{"formula": "reaction MoO2Br2* + Si* -> MoO2Br* + SiBr* on silicon-terminated Mo3Si(110) precovered with 17.7 Si/nm²", "case": "1.35 nm² cell", "xc": "harmonic transition-state theory on RPBE//rev-vdW-DF2", "remark": "the surface itself rearranges; the layer rearranges into a higher form than its reference, and a lower one may exist; the search may have missed a lower arrangement of the layer; a lower path, on which other bonds change too, may exist", "log₁₀(k_−1/s⁻¹), reverse step, per site with θ = 1 for each reacting adsorbate, T = 300 °C": -0.2}
{"formula": "dissociation of adsorbed HCOOH into adsorbed COOH and H on I-precovered Mo(110) (5.3 I atoms per nm²)", "case": "1.12 nm² cell", "xc": "harmonic transition-state theory on RPBE//rev-vdW-DF2", "remark": "the barrier may be too high, as the path starts above the reactants' lowest state; the layer rearranges into a higher form than its reference, and a lower one may exist", "log₁₀(k_−1/s⁻¹), reverse step, per site with θ = 1 for each reacting adsorbate, T = 300 °C": 4.9}
{"formula": "reaction AlH(Cp)* → AlH* + (Cp)* on Al-terminated NiAl(100)", "xc": "harmonic transition-state theory on optB88-vdW//rev-vdW-DF2", "remark": "the same calculation in rev-vdW-DF2 missed its lab check on barriers; the barrier may be far too high, as the path may not begin at the reactant's lowest pose; no saddle, as the path falls straight to the products", "log₁₀(k_−1/s⁻¹), reverse step, per site with θ = 1 for each reacting adsorbate, T = 300 °C": 1.9}
{"formula": "the reaction AlCpCl2* → AlCl2* + (Cp)* on Al/Ru-terminated RuAl(110)", "xc": "harmonic transition-state theory on rev-vdW-DF2", "remark": "this method missed its lab check on barriers; a lower minimum than the products' lies just after the saddle", "log₁₀(k_−1/s⁻¹), reverse step, per site with θ = 1 for each reacting adsorbate, T = 300 °C": 10.1}
{"formula": "the reaction Zr(Cp)* + H* → Zr* + CpH* on Al-terminated D023-ZrAl3(110)", "xc": "harmonic transition-state theory on rev-vdW-DF2", "remark": "this method missed its lab check on barriers; only an estimate, as no saddle converged", "log₁₀(k_−1/s⁻¹), reverse step, per site with θ = 1 for each reacting adsorbate, T = 300 °C": 2.3}
{"formula": "SiCl2F* → SiCl2* + F* on the Mo/Si-terminated (110) surface of tetragonal MoSi2", "xc": "harmonic transition-state theory on r2SCAN+rVV10//rev-vdW-DF2", "remark": "the same calculation in rev-vdW-DF2 missed its lab check on barriers; no saddle was found on the path", "log₁₀(k_−1/s⁻¹), reverse step, per site with θ = 1 for each reacting adsorbate, T = 300 °C": 10.7}
{"formula": "N2_ads → 2 N_ads on Rh(211) (NH precoverage = 9.4 nm⁻²)", "case": "1.07 nm² cell", "xc": "harmonic transition-state theory on rev-vdW-DF2", "remark": "this method missed its lab check on clean surfaces' barriers; the layer rearranges into a higher form than its reference, and a lower one may exist; the barrier may be too high, as the path starts above the reactants' lowest state", "log₁₀(k_−1/s⁻¹), reverse step, per site with θ = 1 for each reacting adsorbate, T = 300 °C": 6.5}
{"formula": "decomposition of SiH3CH3* to CH3* + SiH3* on C54-structured TiSi2(111) with Si termination and a precoverage of 1.7 C6H6/nm²", "case": "1.82 nm² cell", "xc": "harmonic transition-state theory on optB88-vdW//rev-vdW-DF2", "remark": "the same calculation in rev-vdW-DF2 missed its lab check on clean surfaces' barriers", "log₁₀(k_−1/s⁻¹), reverse step, per site with θ = 1 for each reacting adsorbate, T = 300 °C": 6.0, "log10 of the reactive sticking probability at 300 °C, assuming no blocking by the layer": -7.5}
{"formula": "*N2H4 → *NH2NH + *H on CH2CHCH2*-precovered Ir(111), 2.9 CH2CHCH2* nm⁻²", "case": "1.03 nm² cell", "xc": "harmonic transition-state theory on RPBE//rev-vdW-DF2", "remark": "the layer rearranges into a higher form than its reference, and a lower one may exist", "log₁₀(k_−1/s⁻¹), reverse step, per site with θ = 1 for each reacting adsorbate, T = 300 °C": 7.0}
{"formula": "surface reaction Mo(NH3)(PF3)3(ads) → Mo(PF3)3(ads) + NH3(ads) on Mo/N-terminated β-Mo2N(001)", "xc": "harmonic transition-state theory on RPBE//rev-vdW-DF2", "remark": "the program warned about an electronic state", "log₁₀(k_−1/s⁻¹), reverse step, per site with θ = 1 for each reacting adsorbate, T = 300 °C": 6.0}
{"formula": "adsorbed H2 reacting with adsorbed F to give adsorbed HF plus adsorbed H on the Al/Rh-terminated (110) surface of RhAl precovered with 9.9 F per nm²", "case": "1.01 nm² cell", "xc": "harmonic transition-state theory on RPBE//rev-vdW-DF2", "remark": "the surface itself rearranges; the layer rearranges into a lower form than its reference; the layer has a lower arrangement that the search missed; the barrier may be too high, as the path starts above the reactants' lowest state; the search may have missed a lower arrangement of the layer; may include a further rebuilding of the surface; only an estimate, as no saddle converged", "log₁₀(k_−1/s⁻¹), reverse step, per site with θ = 1 for each reacting adsorbate, T = 300 °C": 5.9}
{"formula": "reaction Ni(EtCp)2* → Ni(cyclo[C(CHCH3)CHCHCHCH])(EtCp)* + H* on Ni-terminated δ-Ni2Si(100) (axes b < a < c)", "xc": "harmonic transition-state theory on RPBE//rev-vdW-DF2", "remark": "an adsorbate's ring lies on the surface, and has nearly left its metal", "log₁₀(k_−1/s⁻¹), reverse step, per site with θ = 1 for each reacting adsorbate, T = 300 °C": -2.5}
{"formula": "the reaction Si3H8* → SiH3SiHSiH3* + H* on Co/Si-terminated CoSi(100) precovered with 8.5 Cl per nm²", "case": "1.17 nm² cell", "xc": "harmonic transition-state theory on RPBE//rev-vdW-DF2", "remark": "the surface itself rearranges; the layer rearranges into a higher form than its reference, and a lower one may exist; the barrier may be too low, as DFT didn't follow the whole path", "log₁₀(k_−1/s⁻¹), reverse step, per site with θ = 1 for each reacting adsorbate, T = 300 °C": 7.8, "log10 of the reactive sticking probability at 300 °C, assuming no blocking by the layer": -31.3}
{"formula": "the reaction O3* → O2* + O* on Ru(0001) precovered with 1.9 (MeCp) per nm²", "case": "1.59 nm² cell", "xc": "harmonic transition-state theory on RPBE//rev-vdW-DF2", "remark": "an adsorbed state may be short-lived; no saddle, as the path falls straight to the products; may be too fast, as any rise to the separated fragments isn't counted; a reactant or product has no intact minimum", "log₁₀(k_−1/s⁻¹), reverse step, per site with θ = 1 for each reacting adsorbate, T = 300 °C": -12.6}
{"formula": "Al(CH3)3Cl_ads + WO2Cl_ads → Al(CH3)2Cl_ads + WO2(CH3)Cl_ads over W(110)", "xc": "harmonic transition-state theory on rev-vdW-DF2", "remark": "this method missed its lab check on barriers; only an estimate, as no saddle converged", "log₁₀(k_−1/s⁻¹), reverse step, per site with θ = 1 for each reacting adsorbate, T = 300 °C": 5.4}
{"formula": "elementary reaction SiHCl3* → SiHCl2* + Cl* on Si-terminated WSi2(112) (tetragonal phase) at a preadsorbed Si coverage of 14.5 nm⁻²", "case": "1.24 nm² cell", "xc": "harmonic transition-state theory on RPBE//rev-vdW-DF2", "remark": "the surface itself rearranges; an adsorbed state may be short-lived; the search may have missed a lower arrangement of the layer; the saddle is mainly another motion than the bond's breaking", "log₁₀(k_−1/s⁻¹), reverse step, per site with θ = 1 for each reacting adsorbate, T = 300 °C": -3.7}
{"formula": "Si2H6(ads) → 2 SiH3(ads) on TaSi2(10-12) (Si-terminated) with a preadsorbed I coverage of 6.5 nm⁻²", "case": "1.53 nm² cell", "xc": "harmonic transition-state theory on r2SCAN+rVV10//rev-vdW-DF2", "remark": "the same calculation in rev-vdW-DF2 missed its lab check on clean surfaces' barriers; the surface itself rearranges; the layer rearranges into a higher form than its reference, and a lower one may exist; an adsorbed state may be short-lived; the search may have missed a lower arrangement of the layer; no saddle, and the path may rise further", "log₁₀(k_−1/s⁻¹), reverse step, per site with θ = 1 for each reacting adsorbate, T = 300 °C": 9.8}
{"formula": "SiC* dissociation to C* and Si* on the Al/Co termination of CoAl(110)", "xc": "harmonic transition-state theory on rev-vdW-DF2", "remark": "this method missed its lab check on barriers", "log₁₀(k_−1/s⁻¹), reverse step, per site with θ = 1 for each reacting adsorbate, T = 300 °C": 3.4}
{"formula": "reaction Al(EtCp)(CH3)* → Al(CH3)* + (EtCp)* on Al-terminated Ni2Al3(10-11)", "xc": "harmonic transition-state theory on optB88-vdW//rev-vdW-DF2", "remark": "the same calculation in rev-vdW-DF2 missed its lab check on barriers", "log₁₀(k_−1/s⁻¹), reverse step, per site with θ = 1 for each reacting adsorbate, T = 300 °C": 3.5}
{"formula": "reaction Al(CH3CH(CH2)CH3)(hfac)* → Al(CH3CH(CH2)CH3)* + hfac* on Al/Cu-terminated θ-CuAl2(101)", "case": "hfac: hexafluoroacetylacetonate", "xc": "harmonic transition-state theory on RPBE//rev-vdW-DF2", "remark": "the surface itself rearranges; the saddle has no imaginary mode on a rigid slab", "log₁₀(k_−1/s⁻¹), reverse step, per site with θ = 1 for each reacting adsorbate, T = 300 °C": 11.1}
{"formula": "reaction SiH2Cl2* → SiH2Cl* + Cl* on Si-terminated NbSi2(10-12) precovered with 7.8 CH3O per nm²", "case": "1.53 nm² cell", "xc": "harmonic transition-state theory on r2SCAN+rVV10//rev-vdW-DF2", "remark": "the same calculation in rev-vdW-DF2 missed its lab check on clean surfaces' barriers; the surface itself rearranges; the layer rearranges into a higher form than its reference, and a lower one may exist; only an estimate, as no saddle converged; further bonds break past the saddle", "log₁₀(k_−1/s⁻¹), reverse step, per site with θ = 1 for each reacting adsorbate, T = 300 °C": 1.8, "log10 of the reactive sticking probability at 300 °C, assuming no blocking by the layer": -16.7}
{"formula": "reaction SiHCl3* → SiHCl2* + Cl* on Si-terminated PtSi(011) (axes b < a < c) precovered with 6.3 Cl per nm²", "case": "1.58 nm² cell", "xc": "harmonic transition-state theory on rev-vdW-DF2", "remark": "this method missed its lab check on clean surfaces' barriers; the layer rearranges into a higher form than its reference, and a lower one may exist; the barrier may be too high, as the path starts above the reactants' lowest state; the surface itself rearranges", "log₁₀(k_−1/s⁻¹), reverse step, per site with θ = 1 for each reacting adsorbate, T = 300 °C": 0.1}
{"formula": "dmap release from adsorbed SiI3OCH(CH2N(CH3)2)(CH3) to give adsorbed dmap and adsorbed SiI3 on Ni/Si-terminated NiSi(010) (axes b < a < c)", "case": "dmap: 1-dimethylamino-2-propoxide", "xc": "harmonic transition-state theory on r2SCAN+rVV10//rev-vdW-DF2", "remark": "the same calculation in rev-vdW-DF2 missed its lab check on barriers; an adsorbate has partly split; the path may rise further; it probably has a faster way to split; only an estimate, as no saddle converged", "log₁₀(k_−1/s⁻¹), reverse step, per site with θ = 1 for each reacting adsorbate, T = 300 °C": -5.3}
{"formula": "reaction Cu(hfac)2* + H* → Cu(hfac)* + Hhfac* on Cu(111)", "case": "Hhfac: hexafluoroacetylacetone (enol), hfac: hexafluoroacetylacetonate", "xc": "harmonic transition-state theory on optB88-vdW//rev-vdW-DF2", "remark": "the same calculation in rev-vdW-DF2 missed its lab check on barriers; a lower path, on which other bonds change too, may exist; only an estimate, as no saddle converged", "log₁₀(k_−1/s⁻¹), reverse step, per site with θ = 1 for each reacting adsorbate, T = 300 °C": 6.9}
{"formula": "elementary step Al(acac)(CH3)2* → Al(acac)(CH3)* + CH3* on the nickel (111) surface", "case": "acac: acetylacetonate", "xc": "harmonic transition-state theory on RPBE//rev-vdW-DF2", "remark": "DFT didn't follow the whole path", "log₁₀(k_−1/s⁻¹), reverse step, per site with θ = 1 for each reacting adsorbate, T = 300 °C": 4.6, "log10 of the reactive sticking coefficient at 300 °C": -20.9}
{"formula": "the reaction Cu(CH3C(O)CHC(CH2)O)(P(CH3)3)* → Cu(P(CH3)3)* + CH3C(O)CHC(CH2)O* on Al/Cu-terminated η2-CuAl(001) (axes b < c < a)", "xc": "harmonic transition-state theory on RPBE//rev-vdW-DF2", "log₁₀(k_−1/s⁻¹), reverse step, per site with θ = 1 for each reacting adsorbate, T = 300 °C": 6.0}
{"formula": "reaction TaCp(CO)4* → Ta(cyclo[CCHCHCHCH])(CO)4* + H* on N-terminated ε-TaN(10-11)", "xc": "harmonic transition-state theory on optB88-vdW//rev-vdW-DF2", "remark": "the same calculation in rev-vdW-DF2 missed its lab check on barriers; an adsorbate's ring lies on the surface, and has nearly left its metal; a lower path, on which other bonds change too, may exist", "log₁₀(k_−1/s⁻¹), reverse step, per site with θ = 1 for each reacting adsorbate, T = 300 °C": -4.2}
{"formula": "acetylacetonate release SiI2OC(CH3)(CHC(CH3)(O))* → acac* + SiI2* on mixed Co/Si-terminated CoSi2(110)", "case": "acac: acetylacetonate", "xc": "harmonic transition-state theory on optB88-vdW//rev-vdW-DF2", "remark": "the same calculation in rev-vdW-DF2 missed its lab check on barriers; an adsorbate has partly split", "log₁₀(k_−1/s⁻¹), reverse step, per site with θ = 1 for each reacting adsorbate, T = 300 °C": 8.9}
{"formula": "the reaction ScBr3* + Si* → ScBr2* + SiBr* on Sc/Si-terminated ScSi(010) (axes c < a < b)", "xc": "harmonic transition-state theory on RPBE//rev-vdW-DF2", "remark": "an adsorbate has partly split", "log₁₀(k_−1/s⁻¹), reverse step, per site with θ = 1 for each reacting adsorbate, T = 300 °C": 10.2}
{"formula": "the reaction H2* + Cl* → HCl* + H* on Ru/Si-terminated CsCl-type RuSi(110) precovered with 8.2 Cl per nm²", "case": "0.97 nm² cell", "xc": "harmonic transition-state theory on RPBE//rev-vdW-DF2", "remark": "the surface itself rearranges; the layer rearranges into a lower form than its reference; the layer has a lower arrangement that the search missed; the layer rearranges into a higher form than its reference, and a lower one may exist; the search may have missed a lower arrangement of the layer", "log₁₀(k_−1/s⁻¹), reverse step, per site with θ = 1 for each reacting adsorbate, T = 300 °C": -1.8}